Computed values

Crystal	Space group	System	lab value	Functional	Result
LiCdInSe3	Cm, #8	+2% biaxial strain in the (010) plane	-	MACE-MPA-0 (machine-learned potential)	energy relative to the unstrained cell 4.009 meV/atom; mean in-plane stress, positive in tension 1.128 GPa
LiTiSn2O6	I4/m, #87	-	-	DFT (r2SCAN)	volume 11.3 Å³/atom
LaYSbBi	R3m, #160	-1% uniaxial strain along [11-20]	-	DFT (r2SCAN)	theoretical band gap 0.00 eV
KBiSSe	R3m, #160	R3m order with 50% unlike pairs	-	hybrid DFT (HSE06)	energy of formation -0.83 eV/atom
V6Zn2N	P4/mmm, #123	on the lattice of Ni6Zn2N	-	DFT (r2SCAN)	mean distance to the nearest neighbour 2.154 Å; mean distance from the V site to its first shell of neighbours 2.397 Å
SrFeN2	Cmce, #64	+2.25% biaxial strain in the (100) plane, other dimensions held	-	PET-MAD-S 1.6 (machine-learned potential)	energy relative to the unstrained cell 11.01 meV/atom; mean in-plane stress, positive in tension 5.278 GPa
zirconium trisulphide	Cmcm, #63	-	ZrS3 (monoclinic, P21/m): optical gap 2.17 eV (single crystal, optical transmission)	HSE06+D3	theoretical band gap 1.87 eV
V5MoRu4	P4/mmm	-	-	DFT (r2SCAN)	density of states within about 0.2 eV of the Fermi level 1.149 states/eV per atom; shear modulus (Hill average) 104.3 GPa; Young's modulus (Hill average) 276.5 GPa; elastic constant C11 410.3 GPa; elastic constant C12 186.1 GPa; elastic constant C13 192.2 GPa